We ran r²SCAN+rVV10 shifted to the HSE06 gap on C8H14O6 (space group P21) and found that its lowest photon energy with direct absorption coefficient α_dir ≥ 1 μm⁻¹ is 7.58 eV, its computed optical absorption onset relative to E_g is 0.12 eV, its lowest photon energy with direct absorption coefficient α_dir ≥ 10 μm⁻¹ is 8.22 eV, its direct contribution to the absorption coefficient at 589 nm is 0.00 per μm and its ideal solar cell efficiency for a 0.5 μm thick absorber with direct absorption only is 0.0 %.